Simulation summary

Within PBEsol + Landauer transport, Al at the Σ3 (111)[1-10] symmetric tilt grain boundary (coherent twin) in fcc Ir (substituting for Ir, 3.12 solute atoms per nm²) (remark: the same calculation in r2SCAN missed its lab check on pure metals' clean boundaries; may not be converged) is found to have a solute-induced increase in specific grain boundary resistance of 0.278 fΩ m², a resistance–area product (RA) of 0.375 fΩ m², a mean electron reflectance of 41.8 % and a Landauer conductance per unit area of 1.115 ×10¹⁵ S/m². zinc at a Σ3 (112)[1-10] symmetrical tilt grain boundary in face-centered cubic copper (substituted for Cu, areal solute concentration 6.39 atoms/nm²) was studied in r2SCAN + Landauer transport (remark: this method missed its lab check on pure metals' clean boundaries; may not be converged), where its solute-induced increase in specific grain boundary resistance equals 0.055 fΩ m², its resistance–area product (RA) equals 0.160 fΩ m², its mean electron reflectance equals 15.3 % and its Landauer conductance per unit area equals 0.9553 ×10¹⁵ S/m². P at the (10-11)[1-210] symmetric tilt grain boundary in hcp Ru (substituted for Ru, areal solute concentration 1.52 atoms/nm²) was studied in r2SCAN + Landauer transport (remark: this method missed its lab check on pure metals' clean boundaries; may not be converged), where its solute-induced increase in specific grain boundary resistance equals 0.177 fΩ m², its resistance–area product (RA) equals 0.461 fΩ m², its mean electron reflectance equals 42.8 % and its Landauer conductance per unit area equals 0.9288 ×10¹⁵ S/m². Within PBEsol + Landauer transport, Si at the Σ11 (332)[1-10] symmetric tilt grain boundary in bcc Mo (substituting for Mo, 4.3 solute atoms per nm²) (remark: the same calculation in r2SCAN missed its lab check on pure metals' clean boundaries; the solute changed the boundary's structure; may not be converged) is found to have a solute-induced increase in specific grain boundary resistance of 0.078 fΩ m², a resistance–area product (RA) of 0.963 fΩ m², a mean electron reflectance of 54.5 % and a Landauer conductance per unit area of 0.5663 ×10¹⁵ S/m².